Relaxed structures from a DFT study of Na on Cd's site at the Cd core of the Frank partial of interstitial type in CdTe (F-43m)

They can include metastable forms and reference structures, such as a clean host or a free molecule. Learned potentials proposed many of the starting structures, and made any amorphous part.

The defect in the dipole's cell (Cd311NaTe312, charge -1), relaxed in r2SCAN:
624
Lattice="24.1519 -24.6526 0.0031 23.9229 24.6526 -0.1369 0 0 18.5481" pbc="T T T"
Cd 41.649 2.265 -0.102
Te 33.542 3.326 -0.063
Cd 35.858 5.047 -0.056
Te 19.86 7.142 -0.052
Te 28.037 7.09 -0.079
Cd 22.585 8.013 -0.067
Cd 30.715 8.103 -0.104
Te 22.672 10.865 -0.088
Te 30.756 10.977 -0.118
Cd 25.366 11.791 -0.102
Cd 17.409 12.194 -0.067
Te 27.911 -15.612 -0.029
Cd 30.588 -14.741 -0.023
Te 14.668 -12.539 0.007
Te 22.517 -11.868 -0.027
Te 30.623 -11.929 -0.025
Cd 17.243 -11.271 -0.011
Cd 33.379 -11.341 -0.023
Na 25.276 -10.81 -0.033
Te 33.359 -8.485 -0.024
Te 17.368 -8.42 -0.008
Cd 12.058 -8.175 0.021
Te 25.347 -7.859 -0.028
Cd 36.129 -7.94 -0.011
Cd 19.962 -7.183 -0.021
Cd 28.025 -7.057 -0.027
Te 12.226 -5.346 0.048
Cd 6.768 -5.113 0.008
Te 36.087 -5.061 0.028
Te 19.97 -4.309 -0.018
Te 28.13 -4.203 -0.023
Cd 30.864 -3.399 -0.016
Cd 22.644 -3.301 -0.023
Te 6.718 -2.294 -0.006
Te 30.871 -0.514 0.013
Te 22.612 -0.436 -0.026
Cd 17.054 0.309 -0.025
Cd 33.597 0.366 -0.01
Cd 25.336 0.462 -0.017
Te 17.012 3.328 0.027
Te 25.303 3.319 -0.041
Cd 28.028 4.231 -0.046
Cd 19.738 4.258 -0.025
Te 11.85 8.561 0.028
Cd 14.686 8.78 -0.019
Te 14.634 11.649 -0.034
Cd 11.814 5.804 0.296
Cd 37.739 1.978 1.084
Cd 40.508 -1.376 2.009
Te 8.082 1.548 2.002
Te 43.13 -2.343 2.11
Cd 13.673 -1.04 2.096
Cd 45.505 2.395 2.128
Cd 24.13 23.225 2.142
Te 40.243 -5.804 2.186
Cd 42.994 -5.147 2.169
Te 16.008 -4.688 2.237
Cd 8.065 -1.248 2.221
Te 40.347 1.405 2.214
Cd 5.38 2.391 2.171
Te 12.858 4.116 2.235
Te 37.394 4.508 2.242
Cd 39.955 5.76 2.156
Te 32.096 7.182 2.215
Cd 26.661 8.015 2.239
Cd 34.556 8.676 2.163
Te 26.723 10.865 2.216
Te 34.677 11.522 2.184
Cd 21.37 11.867 2.232
Cd 29.391 11.886 2.2
Te 21.41 14.703 2.205
Te 29.456 14.741 2.186
Cd 24.101 15.601 2.194
Cd 16.082 16.034 2.222
Cd 32.044 15.95 2.183
Te 24.106 18.432 2.168
Cd 26.76 19.41 2.172
Te 24.215 -23.261 2.265
Te 21.395 -19.448 2.292
Cd 24.015 -18.404 2.284
Te 15.996 -16.079 2.314
Te 31.916 -15.743 2.279
Te 23.967 -15.592 2.276
Cd 18.598 -14.908 2.297
Cd 26.635 -14.615 2.318
Te 34.689 -12.344 2.317
Te 18.602 -12.079 2.324
Cd 13.281 -11.764 2.329
Cd 21.228 -10.955 2.27
Cd 29.322 -10.951 2.326
Te 37.427 -9.041 2.301
Te 21.322 -8.088 2.299
Te 29.362 -8.099 2.281
Cd 15.953 -7.551 2.276
Cd 32.098 -7.362 2.29
Cd 23.993 -7.038 2.274
Te 8.227 -5.871 2.301
Te 32.148 -4.485 2.302
Te 24.015 -4.181 2.312
Cd 18.567 -3.404 2.298
Cd 26.732 -3.31 2.294
Te 2.845 -2.409 2.309
Te 18.502 -0.511 2.3
Te 26.747 -0.448 2.301
Cd 29.474 0.439 2.328
Cd 21.203 0.478 2.287
Te 21.157 3.342 2.292
Te 29.433 3.306 2.275
Cd 23.898 4.227 2.281
Cd 32.133 4.28 2.253
Cd 15.645 4.595 2.269
Te 5.049 5.198 2.262
Cd 7.688 6.106 2.273
Te 23.955 7.081 2.254
Te 15.836 7.514 2.285
Cd 18.587 8.223 2.267
Te 18.642 11.081 2.251
Cd 13.337 12.746 2.285
Te 26.679 -11.835 2.358
Te 13.43 -8.923 2.358
Cd 10.804 -4.611 2.361
Cd 34.926 -3.814 2.365
Te 34.902 -0.872 2.352
Cd 10.525 9.486 2.378
Te 10.877 -1.772 2.458
Cd 37.073 0.025 4.014
Te 39.06 -2.046 4.336
Cd 44.394 -1.415 4.442
Cd 11.774 5.481 4.441
Cd 25.513 -22.239 4.539
Cd 38.916 -4.83 4.506
Te 4.011 1.435 4.473
Te 44.297 1.391 4.457
Cd 8.973 2.363 4.53
Te 41.393 5.077 4.48
Te 35.952 7.903 4.482
Cd 30.715 8.104 4.533
Cd 38.484 9.261 4.497
Te 22.678 10.865 4.549
Te 30.755 10.978 4.52
Cd 25.37 11.797 4.534
Cd 33.289 12.318 4.505
Te 25.428 14.64 4.51
Te 17.371 15 4.542
Cd 28.092 15.635 4.503
Cd 20.114 15.704 4.522
Te 20.13 18.523 4.489
Te 28.11 18.475 4.48
Cd 22.813 19.413 4.488
Te 22.87 22.24 4.46
Te 25.301 -19.42 4.593
Cd 20.083 -18.515 4.612
Cd 27.945 -18.465 4.598
Te 20.011 -15.706 4.614
Te 27.935 -15.656 4.616
Cd 30.602 -14.759 4.587
Cd 22.647 -14.637 4.59
Te 14.669 -12.55 4.644
Te 30.664 -11.947 4.628
Te 22.632 -11.809 4.603
Cd 33.409 -11.305 4.645
Cd 17.217 -11.24 4.628
Cd 25.337 -10.876 4.607
Te 9.504 -9.493 4.645
Te 33.36 -8.462 4.616
Te 17.337 -8.39 4.602
Te 25.329 -8.017 4.604
Cd 36.137 -7.934 4.625
Cd 19.94 -7.187 4.599
Cd 28.03 -7.125 4.596
Cd 6.8 -5.082 4.597
Te 19.968 -4.316 4.605
Te 28.097 -4.264 4.614
Cd 14.694 -3.944 4.628
Cd 30.834 -3.436 4.617
Cd 22.632 -3.285 4.621
Te 6.838 -2.252 4.563
Cd 4.154 -1.38 4.597
Te 22.616 -0.428 4.607
Cd 17.103 0.41 4.625
Cd 33.577 0.351 4.628
Cd 25.341 0.463 4.614
Cd 41.646 2.281 4.558
Te 25.307 3.318 4.6
Te 33.539 3.317 4.576
Te 16.964 3.369 4.588
Cd 28.031 4.232 4.593
Cd 19.719 4.258 4.6
Cd 35.852 5.047 4.581
Te 8.97 5.166 4.595
Te 19.859 7.142 4.587
Te 28.038 7.09 4.558
Cd 22.585 8.012 4.573
Te 11.837 8.323 4.628
Cd 14.641 8.747 4.588
Te 14.599 11.611 4.604
Cd 17.376 12.167 4.565
Cd 12.032 -8.129 4.674
Te 12.139 -5.293 4.749
Te 36.091 -5.056 4.668
Te 14.587 -1.083 4.684
Te 30.853 -0.543 4.652
Te 11.716 1.76 4.933
Cd 11.558 -1.1 5.083
Cd 37.73 1.987 5.691
Cd 40.492 -1.372 6.655
Te 40.236 -5.806 6.824
Cd 42.986 -5.147 6.809
Te 43.113 -2.343 6.759
Te 7.683 1.387 6.795
Cd 45.573 2.391 6.752
Cd 39.956 5.769 6.793
Cd 34.554 8.668 6.804
Te 34.672 11.514 6.824
Cd 29.387 11.885 6.837
Te 21.412 14.7 6.838
Te 29.448 14.739 6.825
Cd 24.104 15.6 6.827
Cd 32.028 15.963 6.82
Te 24.125 18.432 6.8
Cd 26.781 19.414 6.796
Cd 24.158 23.243 6.758
Te 24.293 -23.24 6.884
Te 21.402 -19.45 6.926
Te 29.214 -19.421 6.929
Cd 24.022 -18.415 6.909
Te 31.912 -15.714 6.917
Te 23.969 -15.594 6.918
Cd 18.604 -14.892 6.926
Cd 26.635 -14.642 6.919
Te 34.706 -12.395 6.939
Te 18.636 -12.058 6.934
Cd 21.264 -10.932 6.918
Cd 29.332 -10.946 6.926
Te 37.423 -9.046 6.937
Te 21.3 -8.078 6.932
Te 29.359 -8.104 6.926
Cd 15.972 -7.608 6.946
Cd 32.104 -7.359 6.936
Cd 23.979 -7.086 6.915
Te 8.165 -5.86 6.947
Te 16.085 -4.754 6.934
Te 32.141 -4.488 6.941
Te 24.011 -4.228 6.931
Cd 18.603 -3.385 6.92
Cd 26.723 -3.325 6.93
Te 2.875 -2.402 6.898
Cd 8.083 -1.424 6.949
Te 18.54 -0.502 6.924
Te 26.734 -0.464 6.939
Cd 21.226 0.488 6.924
Te 40.325 1.409 6.856
Cd 5.074 2.427 6.876
Te 29.43 3.296 6.913
Te 21.148 3.35 6.922
Cd 23.889 4.229 6.914
Cd 32.13 4.273 6.89
Te 37.396 4.509 6.876
Cd 7.714 6.15 6.907
Te 23.957 7.082 6.892
Te 32.093 7.176 6.852
Te 15.812 7.5 6.92
Cd 26.663 8.014 6.875
Cd 18.582 8.221 6.903
Cd 10.538 9.416 6.923
Te 26.721 10.865 6.853
Te 18.636 11.077 6.883
Cd 21.368 11.863 6.864
Cd 13.344 12.744 6.931
Cd 16.078 16.032 6.858
Te 16.005 -16.068 6.953
Cd 13.277 -11.783 6.96
Te 26.637 -11.816 6.951
Te 13.436 -8.946 6.972
Cd 34.921 -3.811 7.001
Te 34.905 -0.869 6.988
Cd 29.461 0.428 6.964
Cd 15.903 4.548 6.978
Cd 10.696 -4.533 7.08
Te 12.977 4.726 7.097
Te 10.757 -1.763 7.597
Te 12.022 2.14 7.64
Cd 37.061 0.031 8.674
Te 14.531 -0.908 8.825
Cd 9.22 2.516 8.801
Te 39.043 -2.05 8.978
Cd 38.91 -4.835 9.145
Cd 44.418 -1.413 9.07
Te 44.319 1.394 9.068
Te 41.398 5.077 9.113
Te 35.96 7.903 9.119
Cd 38.488 9.275 9.137
Cd 33.28 12.319 9.138
Te 25.417 14.634 9.15
Cd 28.08 15.624 9.144
Te 20.144 18.534 9.121
Te 28.079 18.461 9.129
Cd 22.827 19.422 9.114
Te 22.897 22.249 9.078
Cd 25.458 -22.223 9.244
Te 25.289 -19.403 9.239
Cd 20.087 -18.513 9.245
Cd 27.928 -18.435 9.24
Te 20.006 -15.704 9.246
Te 27.931 -15.623 9.245
Cd 22.644 -14.654 9.242
Te 30.636 -11.948 9.249
Te 22.623 -11.822 9.247
Cd 25.295 -10.848 9.244
Te 33.356 -8.489 9.25
Te 25.329 -8.006 9.246
Cd 28.037 -7.121 9.247
Cd 14.659 -3.756 9.158
Te 22.609 -0.448 9.248
Cd 17.049 0.314 9.249
Te 3.935 1.414 9.227
Cd 41.666 2.282 9.174
Te 25.3 3.311 9.233
Te 33.541 3.316 9.212
Cd 28.024 4.226 9.227
Cd 19.734 4.264 9.249
Cd 35.857 5.044 9.218
Te 9.059 5.253 9.215
Te 19.858 7.146 9.222
Te 28.034 7.085 9.195
Cd 22.583 8.014 9.207
Cd 30.711 8.1 9.17
Te 22.671 10.866 9.186
Te 30.749 10.974 9.156
Te 14.643 11.646 9.24
Cd 25.365 11.792 9.171
Cd 17.417 12.193 9.207
Te 17.388 15.022 9.177
Cd 20.133 15.717 9.157
Cd 30.616 -14.763 9.251
Te 14.677 -12.536 9.281
Cd 17.249 -11.266 9.263
Cd 33.397 -11.343 9.251
Te 9.502 -9.494 9.271
Te 17.354 -8.416 9.266
Cd 12.051 -8.172 9.294
Cd 36.13 -7.945 9.263
Cd 19.937 -7.171 9.253
Te 12.22 -5.344 9.322
Cd 6.769 -5.113 9.283
Te 36.084 -5.066 9.302
Te 19.958 -4.304 9.256
Te 28.095 -4.264 9.251
Cd 30.834 -3.435 9.258
Cd 22.637 -3.312 9.251
Te 6.72 -2.293 9.268
Cd 4.057 -1.402 9.253
Te 30.849 -0.544 9.287
Cd 33.574 0.349 9.261
Cd 25.332 0.454 9.256
Te 17.009 3.331 9.301
Te 11.86 8.555 9.302
Cd 14.694 8.777 9.254
Cd 11.822 5.799 9.57
Cd 37.74 1.98 10.359
Cd 40.504 -1.369 11.278
Te 8.087 1.545 11.278
Cd 42.994 -5.146 11.442
Te 43.124 -2.341 11.381
Cd 13.675 -1.043 11.375
Cd 5.382 2.379 11.444
Cd 45.507 2.401 11.405
Cd 39.963 5.765 11.429
Cd 34.552 8.676 11.433
Te 24.108 18.432 11.442
Cd 26.761 19.41 11.447
Cd 24.132 23.227 11.416
Te 24.215 -23.259 11.541
Te 26.635 -11.809 11.541
Te 40.244 -5.805 11.458
Te 15.998 -4.682 11.51
Cd 8.067 -1.251 11.497
Te 40.353 1.413 11.48
Te 29.429 3.298 11.547
Te 12.86 4.114 11.514
Cd 32.128 4.275 11.524
Te 37.4 4.514 11.515
Cd 15.646 4.595 11.546
Te 5.059 5.186 11.53
Cd 7.697 6.094 11.548
Te 23.953 7.08 11.527
Te 32.094 7.178 11.487
Cd 26.659 8.014 11.512
Cd 18.588 8.224 11.543
Te 26.721 10.865 11.49
Te 18.643 11.082 11.528
Te 34.67 11.523 11.455
Cd 21.372 11.867 11.508
Cd 29.388 11.887 11.475
Te 21.411 14.703 11.479
Te 29.455 14.741 11.46
Cd 24.102 15.601 11.469
Cd 16.084 16.033 11.495
Cd 32.043 15.951 11.459
Te 21.394 -19.44 11.568
Cd 24.018 -18.412 11.564
Te 16.011 -16.072 11.585
Te 31.93 -15.755 11.556
Te 23.961 -15.59 11.57
Cd 18.613 -14.905 11.577
Cd 26.624 -14.633 11.56
Te 34.702 -12.352 11.585
Te 18.648 -12.071 11.576
Cd 13.272 -11.762 11.594
Cd 21.271 -10.934 11.581
Cd 29.331 -10.939 11.567
Te 37.429 -9.043 11.574
Te 13.424 -8.921 11.63
Te 21.306 -8.081 11.568
Te 29.355 -8.1 11.573
Cd 15.943 -7.543 11.552
Cd 32.103 -7.369 11.568
Cd 23.984 -7.091 11.581
Te 8.226 -5.871 11.577
Cd 10.803 -4.611 11.639
Te 32.136 -4.496 11.578
Te 24.021 -4.232 11.563
Cd 34.915 -3.825 11.637
Cd 18.556 -3.4 11.575
Cd 26.73 -3.326 11.575
Te 2.845 -2.409 11.585
Te 34.884 -0.884 11.625
Te 18.497 -0.508 11.573
Te 26.741 -0.465 11.573
Cd 29.466 0.43 11.603
Cd 21.197 0.482 11.555
Te 21.155 3.345 11.563
Cd 23.896 4.226 11.553
Te 15.837 7.513 11.562
Cd 13.349 12.745 11.557
Te 10.879 -1.773 11.736
Cd 10.537 9.479 11.651
Cd 37.064 0.018 13.273
Te 39.056 -2.046 13.603
Cd 44.395 -1.415 13.71
Te 4.012 1.435 13.749
Te 44.295 1.391 13.728
Cd 11.775 5.481 13.719
Te 35.951 7.904 13.75
Te 22.87 22.24 13.732
Cd 25.513 -22.24 13.815
Te 27.936 -15.658 13.849
Cd 38.916 -4.831 13.775
Te 6.838 -2.252 13.839
Cd 41.642 2.279 13.833
Cd 8.975 2.361 13.807
Te 33.538 3.316 13.846
Te 41.392 5.076 13.757
Te 28.038 7.09 13.83
Cd 22.585 8.012 13.848
Cd 30.715 8.104 13.805
Cd 38.483 9.262 13.764
Te 22.678 10.865 13.825
Te 30.755 10.978 13.793
Cd 25.371 11.797 13.809
Cd 17.376 12.167 13.842
Cd 33.289 12.318 13.779
Te 25.428 14.64 13.785
Te 17.371 14.999 13.816
Cd 28.092 15.635 13.779
Cd 20.115 15.704 13.796
Te 20.131 18.523 13.761
Te 28.11 18.475 13.756
Cd 22.813 19.413 13.761
Te 25.301 -19.42 13.872
Cd 20.082 -18.515 13.895
Cd 27.945 -18.466 13.854
Te 20.011 -15.707 13.896
Cd 30.603 -14.761 13.855
Cd 22.647 -14.637 13.905
Te 14.668 -12.549 13.9
Te 30.665 -11.948 13.859
Te 22.632 -11.81 13.9
Cd 33.41 -11.306 13.9
Cd 17.217 -11.24 13.867
Cd 25.337 -10.877 13.891
Te 9.504 -9.492 13.92
Te 33.36 -8.462 13.894
Te 17.336 -8.389 13.867
Te 25.328 -8.018 13.896
Cd 36.137 -7.937 13.899
Cd 19.94 -7.187 13.898
Cd 28.029 -7.126 13.907
Cd 6.8 -5.082 13.873
Te 36.092 -5.058 13.939
Te 19.967 -4.316 13.871
Te 28.096 -4.265 13.896
Cd 14.694 -3.945 13.909
Cd 30.833 -3.437 13.899
Cd 22.632 -3.285 13.863
Cd 4.154 -1.38 13.873
Te 30.85 -0.544 13.927
Te 22.616 -0.428 13.865
Cd 33.574 0.35 13.906
Cd 17.104 0.41 13.903
Cd 25.341 0.462 13.886
Te 25.307 3.318 13.871
Te 16.965 3.369 13.865
Cd 28.03 4.232 13.865
Cd 19.72 4.258 13.876
Cd 35.849 5.05 13.85
Te 8.971 5.164 13.876
Te 19.859 7.142 13.863
Te 11.837 8.322 13.909
Cd 14.641 8.746 13.865
Te 14.599 11.611 13.881
Cd 12.032 -8.13 13.952
Te 12.139 -5.293 14.026
Te 14.588 -1.084 13.962
Te 11.719 1.759 14.21
Cd 11.559 -1.1 14.361
Cd 37.718 1.986 14.945
Cd 40.495 -1.377 15.921
Te 43.116 -2.343 16.027
Cd 45.57 2.385 16.027
Cd 24.158 23.241 16.032
Te 26.684 -11.847 16.132
Te 40.236 -5.806 16.095
Cd 42.985 -5.148 16.081
Te 7.68 1.389 16.07
Te 40.309 1.402 16.122
Cd 5.074 2.44 16.149
Te 37.388 4.502 16.146
Cd 39.944 5.765 16.064
Te 32.094 7.18 16.124
Cd 26.664 8.015 16.149
Cd 34.554 8.67 16.074
Te 26.723 10.865 16.128
Te 34.677 11.515 16.094
Cd 21.367 11.862 16.14
Cd 29.389 11.885 16.112
Te 21.411 14.7 16.113
Te 29.449 14.738 16.1
Cd 24.104 15.6 16.102
Cd 16.077 16.031 16.131
Cd 32.029 15.962 16.097
Te 24.124 18.432 16.074
Cd 26.78 19.414 16.071
Te 24.292 -23.243 16.158
Te 21.403 -19.458 16.201
Te 29.205 -19.408 16.198
Cd 24.019 -18.408 16.188
Te 15.99 -16.073 16.223
Te 31.899 -15.704 16.195
Te 23.975 -15.596 16.212
Cd 18.589 -14.895 16.205
Cd 26.648 -14.628 16.16
Te 34.694 -12.388 16.208
Te 18.589 -12.065 16.186
Cd 13.285 -11.785 16.226
Cd 21.221 -10.953 16.23
Cd 29.324 -10.96 16.166
Te 37.423 -9.046 16.212
Te 13.442 -8.948 16.245
Te 21.316 -8.085 16.202
Te 29.365 -8.105 16.218
Cd 15.982 -7.616 16.222
Cd 32.097 -7.353 16.215
Cd 23.988 -7.034 16.223
Te 8.166 -5.861 16.223
Te 16.095 -4.759 16.208
Te 32.153 -4.479 16.216
Te 24.005 -4.178 16.182
Cd 18.614 -3.39 16.197
Cd 26.723 -3.309 16.212
Te 2.875 -2.401 16.174
Cd 8.082 -1.421 16.225
Te 18.545 -0.505 16.197
Te 26.739 -0.447 16.211
Cd 29.467 0.437 16.24
Cd 21.232 0.483 16.192
Te 21.151 3.347 16.194
Te 29.432 3.305 16.185
Cd 23.891 4.229 16.187
Cd 32.133 4.277 16.161
Cd 7.706 6.16 16.181
Te 23.959 7.082 16.165
Te 15.811 7.5 16.197
Cd 18.581 8.22 16.179
Cd 10.526 9.423 16.196
Te 18.634 11.076 16.16
Cd 13.333 12.744 16.204
Cd 34.931 -3.807 16.273
Te 34.916 -0.863 16.258
Cd 15.903 4.548 16.255
Cd 10.697 -4.533 16.358
Te 12.976 4.727 16.375
Te 10.755 -1.764 16.874
Te 12.017 2.142 16.918
Cd 37.079 0.032 17.939
Te 14.537 -0.914 18.097
Cd 9.216 2.523 18.075
Te 39.055 -2.051 18.251
Cd 44.417 -1.415 18.342
Te 44.309 1.392 18.341
Cd 38.912 -4.836 18.418
Cd 14.669 -3.761 18.434
Te 41.376 5.058 18.385
Te 35.956 7.903 18.391
Cd 38.482 9.273 18.41
Cd 33.29 12.318 18.413
Te 25.417 14.634 18.424
Cd 28.079 15.623 18.418
Cd 20.131 15.716 18.431
Te 20.142 18.533 18.394
Te 28.079 18.46 18.403
Cd 22.825 19.421 18.388
Te 22.896 22.248 18.352
Cd 25.459 -22.222 18.518
Te 25.29 -19.406 18.512
Cd 20.067 -18.546 18.519
Cd 27.923 -18.417 18.514
Te 19.967 -15.746 18.52
Cd 22.583 -14.651 18.516
Te 9.507 -9.495 18.545
Cd 4.058 -1.396 18.527
Te 3.937 1.419 18.5
Te 9.05 5.26 18.489
Te 17.386 15.022 18.451
